Calculated properties

Calculations on interstitial Mo in AlSb (space group F-43m) with r2SCAN+rVV10 yield a minimum Mo–Al interatomic distance in charge state +2 of 2.67 Å and a minimum Mo–Al interatomic distance in charge state +1 of 2.63 Å.
Calculations on Moᵢ in zinc-blende aluminum monophosphide with DFT-HSE06 yield a minimum Mo–Al interatomic distance in charge state +2 of 2.53 Å, a minimum Mo–Al interatomic distance in charge state +1 of 2.50 Å and a minimum Mo–Al interatomic distance in charge state 0 of 2.48 Å.